First-principles data

| Crystal | Space group | Case | Functional | Remark | Result |
|---|---|---|---|---|---|
| SrBaGeSe$_4$ | P2$_1$/m | As$_{Se}$ center (site 2 of 3), sublattice concentration 1/16 | GGA-PBEsol | doubtful | net spin moment of the cell 0.492 μB; largest spin moment on one atom 0.152 μB |
| GaZn$_2$Ir$_4$Ti | P4/mmm | Mg$_{Ti}$ center, sublattice concentration 1/4 | GGA-PBEsol | - | substitution energy 1.98 eV |
| Po$_2$Bi$_2$S | R$\bar{3}$m | - | DFT-LDA | - | bulk modulus 46 GPa |
| Fe2CuAl3 | P4/mmm | (110) surface, 6.1 Å film | HSE | doubtful | work function 4.63 eV |
| Sc4IrCu2In | R-3m | - | r²SCAN | - | calculated band gap 0.00 eV |
| Nb$_3$CN$_2$ | Immm | neutral C$_{N}$ center, vs. pure elements, 30 atoms/cell | PET-OMat-S (machine-learned potential) | - | formation energy 0.81 eV |
| AuNbHf | P4/nmm | - | HSE | doubtful: it includes the strain energy of another functional's geometry | formation energy -0.37 eV/atom |
| Hf$_4$S$_2$Se$_5$Te | Pm | Bi$_{Se}$ center (site 4 of 5), sublattice concentration 1/20 | r2SCAN+D3(BJ) | - | substitution energy 3.17 eV |
| InCu$_3$Ag(001) surface | P$\bar{1}$ | 12.1 Å thick layer | N12 | - | work function 3.94 eV |
| In$_2$Ag$_2$Se$_3$S | Pc | - | GGA-PBEsol | - | energy of mixing from AgInS2 and AgInSe2 in the Pna21 structure 0.010 meV/atom |
| FeMnTa$_2$(110) surface | Fm$\bar{3}$m | 6.4 Å thick layer | GGA-PBEsol | - | work function 4.69 eV |
| HgIn$_4$Te$_3$ | P2/c | neutral V$_{In}$ center (next to 1 Hg and 5 Te), 32-atom simulation cell | GGA-PBEsol | - | density of states within about 0.4 eV of the Fermi level 0.378 states/eV per atom |
| 9R-RuBaO$_3$ | - | H$_{O}$ center (site 1 of 2), sublattice concentration 1/18 | r²SCAN | - | density of states within about 0.4 eV of the Fermi level 0.564 states/eV per atom |
| Sn$_2$Pt(001) surface | P2$_1$/c | 12.0 Å thick layer | GGA-PBEsol | - | surface energy 0.78 J/m2 |
| Bi$_5$SbS$_3$Te$_6$ | - | As$_{Te}$ center (site 2 of 6) in a sheet, sublattice concentration 1/12 | HSE | doubtful | work function 5.44 eV |
| YPtAu2 | I-4m2 | neutral Y-on-Au antisite (site 2 of 2), 36-atom cell, from the pure elements | r²SCAN | - | formation energy -0.22 eV |